Calculated properties

compound; space group; system; method; remark; result
tungsten silicide (WSi2); I4/mmm; silicon vacancy hopping, host-atom diffusion; optB86b-vdW on r2SCAN geometries; "not checked against measurements; activation energies built on it missed their lab check"; "Em in the (001) plane 0.61 eV; upper bound on the barrier to 3D long-range migration, Em 1.06 eV"
amorphous multicomponent oxide with In, Ga and Zn cations in a mole ratio of 5:1:6; -; "In atom (bonded to 4 O; 2.84 Å from the defect) at interstitial H (charge +1; as a hydroxyl; nearest metals Zn at 2.5 Å, Zn at 2.6 Å, In at 2.6 Å, In at 2.6 Å and In at 2.8 Å)"; DFT (r2SCAN); "such values missed their lab check, which had only other elements; a learned potential made the glass; the sign means little, as η is near 1"; "¹¹⁵In C_Q 186 MHz; ηQ 0.98"
adsorbed AlH2F on W(110); -; -; rev-vdW-DF2; "this method missed its lab check; some starts fell apart, so it may be short-lived"; "Ead (negative = bound) -3.29 eV; reaction energy of formation from solid aluminum, gaseous HF and gaseous H2 -3.73 eV"
gaseous Mo(SiH3)F5; -; -; ωB97X-D3(BJ); -; permanent electric dipole moment (μ) 2.70 D